With GW (G0W0 from PBE), we obtain for rock-salt CaS [Fm-3m] a calculated bandgap of 4.08 eV. Experimentally, CaS (Fm-3m) has a band gap of 4.43 eV (NaCl type, single crystal, 2 K, indirect, X conduction band to Γ valence band).
Calculations on rock salt magnesium monosulfide with PBE yield a directionally averaged hole effective mass (harmonic mean) of 0.496 m_0.